* pristine Mo(110), surface Mo atom (bonded to H and 10 Mo; level with the adsorbate-free surface's top heavy atom; one of 3 alike) beside the adsorbed product of the step OH* → O* + H* (earlier: OH is adsorbed alone), adsorbate coverage of 0.89 per nm²: PBEsol ΔSCF on r²SCAN+rVV10 geometries (remark: the product may have lower forms) Mo 3d5/2 core-level binding energy relative to EF (calibrated against one experimental peak) 227.66 eV, Mo 3d5/2 chemical shift referenced to the substrate's own Mo 3d5/2 line -0.24 eV